With r2SCAN meta-GGA, we obtain for SnPdCa (space group No. 62) a photon-energy span of the hyperbolic band of 0.00 eV, a C* of 8, a L* colour parameter of 72, a color coordinate a* of 7, a colour coordinate b* of -5 and a smallest principal value of ħω_p of 3.24 eV.
Calculations on Na2O2 (space group P-62m) with HSE06 hybrid DFT yield a static εr of 5.8.
Calculations on GaNiBaCs (space group No. 63) with r2SCAN meta-GGA yield a V/N of 44.4 Å3/atom.
Calculations on HoZnSiH (space group P4/nmm) with r2SCAN meta-GGA yield a V/N of 14.4 Å3/atom.
Calculations on Nb2SiB2 (space group No. 127) (wavelength: 633, thickness: 10) with PBEsol, for the best-conducting or the mean polarisation (remark: above a zero of ε1 at 1.23 eV that is too damped to count) yield a first plasmon energy Ep (best-conducting or mean polarisation) of 22.12 eV.
Calculations on YbAg5 (space group F-43m) with r2SCAN meta-GGA yield a bulk modulus B of 82 GPa.
Calculations on RbNaNiF6 (space group F-43m) with r²SCAN+U yield a computed smallest direct gap of 2.95 eV.
Calculations on CoNi3N (space group Pm-3m) with r2SCAN meta-GGA yield an rms Fermi velocity of 2.58 10⁵ m/s and a difference in squared plasma frequency (majority spin minus minority spin) of -2.2 eV².
Calculations on LaPb3O4Cl (space group No. 107) with r²SCAN+rVV10 yield a ΔEf of -2.02 eV/atom.
With HSE06 hybrid DFT, we obtain for NbSe2Br2 (space group No. 12) a computed smallest direct gap of 1.56 eV.
Calculations on cesium tellurium iodide (space group No. 225) with r²SCAN+rVV10 yield a hole effective mass in the heaviest direction of 1.32 m_e, a VB1–VB2 splitting at the VBM of 0.00 eV, a minimum interband spacing to the next-higher band over near-edge electron states of 1.27 eV, a minimum splitting between the top two valence bands near the VBM of 0.00 eV, a magnitude of the exchange splitting of the conduction band edge of 0.00 eV and a splitting between the spin-up and spin-down valence band maxima of 0.00 eV.
Calculations on SrPb2I6 (space group P-31m) with r²SCAN+rVV10 yield a D_calc of 5.38 g/cm^3 and a crystal binding energy relative to isolated atoms of 3.01 eV/atom.